## a-In–Ga–Zn–O with cation ratio In:Ga:Zn = 1:4:1, O atom (bonded to 1 In and 2 Ga; 3.46 Å from the defect) at an O vacancy (charge 0; the missing O was bonded to 1 In and 2 Ga; nearest metals Ga at 1.3 Å, In at 1.9 Å, Ga at 2.0 Å, Zn at 3.3 Å and Ga at 3.4 Å)
r²SCAN results
remark: such values missed their lab check; a learned potential made the glass
oxygen-17 quadrupolar coupling C_Q: 5.41 MHz
η (EFG): 0.67

## amorphous Ga-Zn oxide (Ga:Zn = 2:1), O atom (bonded to 2 Ga and 1 Zn at 1.80 to 1.97 Å), defect-free, quenched sample 4
LAK on r2SCAN geometries results
remark: such values missed their lab check; a learned potential made the glass
oxygen-17 quadrupolar coupling C_Q: 4.88 MHz

## amorphous form of Ga$_2$O$_3$, O atom (bonded to 3 Ga; 3.89 Å from the defect) at an O vacancy holding one H (charge +1; as H on metal; the missing O was bonded to 3 Ga; nearest metals Ga at 2.0 Å, Ga at 2.0 Å, Ga at 2.2 Å, Ga at 3.1 Å and Ga at 3.3 Å)
HSE06 on r2SCAN geometries results
remark: such values missed their lab check; a learned potential made the glass
oxygen-17 quadrupolar coupling C_Q: 6.63 MHz

## amorphous In-Ga-Zn oxide (In:Ga:Zn = 2:3:1), O atom (bonded to 2 In, 1 Ga and 1 Zn; 3.02 Å from the defect) at interstitial H (charge -1; as a hydroxyl; nearest metals Ga at 2.5 Å, In at 2.7 Å, Ga at 2.9 Å, In at 2.9 Å and Ga at 3.1 Å)
HSE06 on r2SCAN geometries results
remark: such values missed their lab check; a learned potential made the glass; metals trap two of the electrons, and in HSE06 such forms are almost never as stable as charge +1
oxygen-17 quadrupolar coupling C_Q: -1.50 MHz

## amorphous oxide of In and Ga in the atomic ratio 2:1, O atom (bonded to 2 In and 1 Ga; 3.69 Å from the defect) at interstitial H (charge +1; as a hydroxyl; nearest metals In at 2.4 Å, In at 2.4 Å, In at 3.0 Å, Ga at 3.1 Å and Ga at 3.1 Å)
r²SCAN results
remark: such values missed their lab check; a learned potential made the glass; the sign means little, as η is near 1
oxygen-17 quadrupolar coupling C_Q: 4.75 MHz
η (EFG): 0.94

## amorphous In-Zn oxide (In:Zn = 1:2), O atom (bonded to 4 Zn; 3.46 Å from the defect) at an O vacancy with one H 2.4 Å away (charge -1; as H on metal; the missing O was bonded to 2 In and 2 Zn; the metals nearest to the vacant site are In at 1.8 Å, Zn at 2.2 Å, In at 2.4 Å, Zn at 2.4 Å and Zn at 3.5 Å)
HSE06 on r2SCAN geometries results
remark: such values missed their lab check; a learned potential made the glass; it may ionize in a larger cell; metals trap two of the electrons, and in HSE06 such forms are almost never as stable as charge +1
oxygen-17 quadrupolar coupling C_Q: 2.01 MHz

## amorphous In-Ga-Zn oxide (In:Ga:Zn = 2:1:2), O atom (bonded to 3 In and 1 Ga; 3.98 Å from the defect) at interstitial H (charge +1; as a hydroxyl; nearest metals Zn at 2.4 Å, Zn at 2.5 Å, Zn at 2.5 Å, In at 2.6 Å and In at 3.0 Å)
LAK on r2SCAN geometries results
remark: such values missed their lab check; a learned potential made the glass; includes a lasting rearrangement of the glass
oxygen-17 quadrupolar coupling C_Q: 2.81 MHz

## amorphous Ga-Zn oxide (Ga:Zn = 1:2), O atom (bonded to 4 Zn at 1.93 to 2.26 Å), defect-free, quenched sample 4
LAK on r2SCAN geometries results
remark: such values missed their lab check; a learned potential made the glass
oxygen-17 quadrupolar coupling C_Q: 3.71 MHz

## amorphous oxide of Ga and Zn in the atomic ratio 1:5, O atom (bonded to 1 Ga and 3 Zn; 2.82 Å from the defect) at an O vacancy with one H 2.6 Å away (charge -1; as H on metal; the missing O was bonded to 1 Ga and 2 Zn; the metals nearest to the vacant site are Zn at 1.4 Å, Zn at 1.5 Å, Zn at 1.8 Å, Ga at 2.5 Å and Zn at 2.9 Å)
HSE06 on r2SCAN geometries results
remark: such values missed their lab check; a learned potential made the glass; it may ionize in a larger cell; metals trap two of the electrons, and in HSE06 such forms are almost never as stable as charge +1
oxygen-17 quadrupolar coupling C_Q: -2.43 MHz

## amorphous oxide of In and Ga in the atomic ratio 1:2, O atom (bonded to 1 In and 2 Ga at 1.82 to 2.15 Å), quenched sample no. 4, free of defects
r2SCAN with semicore states results
remark: such values missed their lab check; a learned potential made the glass
oxygen-17 quadrupolar coupling C_Q: 4.91 MHz

## amorphous oxide of In and Ga in the atomic ratio 1:5, O atom (bonded to 1 In and 2 Ga; 3.97 Å from the defect) at interstitial H (charge -1; as a hydroxyl; nearest metals Ga at 2.6 Å, Ga at 2.7 Å, Ga at 2.8 Å, Ga at 2.9 Å and Ga at 3.0 Å)
HSE06 on r2SCAN geometries results
remark: such values missed their lab check; a learned potential made the glass; metals trap two of the electrons, and in HSE06 such forms are almost never as stable as charge +1; includes a lasting rearrangement of the glass
oxygen-17 quadrupolar coupling C_Q: 6.54 MHz

## a-In–Ga–Zn–O with cation ratio In:Ga:Zn = 1:1:2, O atom (bonded to 1 In and 3 Zn; 3.28 Å from the defect) at interstitial H (charge +1; as a hydroxyl; nearest metals Zn at 2.3 Å, Zn at 2.4 Å, Ga at 2.8 Å, Zn at 3.1 Å and Ga at 3.2 Å)
LAK on r2SCAN geometries results
remark: such values missed their lab check; a learned potential made the glass
oxygen-17 quadrupolar coupling C_Q: -2.24 MHz

## a-In–Ga–Zn–O with cation ratio In:Ga:Zn = 3:1:2, O atom (bonded to 3 In and 1 Zn; 3.29 Å from the defect) at two interstitial H from a split H2 (charge 0; as one H on metal and a hydroxyl; the metals nearest to either H are Zn at 1.6 Å, Zn at 1.9 Å, Ga at 2.3 Å, Zn at 2.5 Å and In at 2.7 Å)
LAK on r2SCAN geometries results
remark: such values missed their lab check; a learned potential made the glass; includes a lasting rearrangement of the glass
oxygen-17 quadrupolar coupling C_Q: -1.35 MHz

## a-In–Ga–Zn–O with cation ratio In:Ga:Zn = 3:2:1, O atom (bonded to 1 In, 1 Ga and 1 Zn; 2.66 Å from the defect) at an O vacancy with one H 2.4 Å away (charge -1; as H on metal; the missing O was bonded to 1 In, 1 Ga and 2 Zn; the metals nearest to the vacant site are In at 1.7 Å, In at 1.9 Å, Ga at 2.5 Å, In at 2.5 Å and In at 3.4 Å)
HSE06 on r2SCAN geometries results
remark: such values missed their lab check; a learned potential made the glass; it may ionize in a larger cell; metals trap two of the electrons, and in HSE06 such forms are almost never as stable as charge +1
oxygen-17 quadrupolar coupling C_Q: -4.63 MHz

## low-density a-InGaZnO$_4$ (ρ = 5.53 g/cm³), O atom (bonded to 4 In; 2.54 Å from the defect) at an O vacancy (charge 0; the missing O was bonded to 2 In and 2 Ga; nearest metals Ga at 1.8 Å, In at 1.9 Å, Ga at 2.4 Å, In at 2.6 Å and Ga at 3.4 Å)
HSE06 on r2SCAN geometries results
remark: such values missed their lab check; a learned potential made the glass
oxygen-17 quadrupolar coupling C_Q: -1.94 MHz

## amorphous In-Ga oxide (In:Ga = 3:1), O atom (bonded to 3 In; 1.94 Å from the defect) at interstitial H (charge +1; as a hydroxyl; nearest metals Ga at 2.5 Å, In at 2.6 Å, In at 2.9 Å, In at 3.0 Å and In at 3.1 Å)
r²SCAN results
remark: such values missed their lab check; a learned potential made the glass
oxygen-17 quadrupolar coupling C_Q: 3.56 MHz
η (EFG): 0.25